Calculated properties

compound; case; functional; remark; shortest S–F bond length [Å]; maximum bond distance r_max(S–F) [Å]; z coordinate relative to the highest non-hydrogen atom of the slab without adsorbate [Å]
bare Co(0001) slab; "S atom (in F4S; bonded to 4 F) of reacted SF6 (split into F4S (on Co) and 2 × F (on Co)), coverage 1.19 per nm²"; r2SCAN+rVV10; other products may be lower; 1.55; 1.84; 3.0